Computed values

With PBE+U, we obtain for the nickel zinc niobium oxide Ni₃ZnNb₂O₉ (space group No. 158) a V/N of 11.1 A^3/atom. Calculations on Pd2CuAl (space group P-6m2) (at 4 GPa) with EAM (force field) (remark: doubtful: it relaxed to a cell whose proportions differ from the given one's by over 8%) yield a V/N of 14.2 A^3/atom.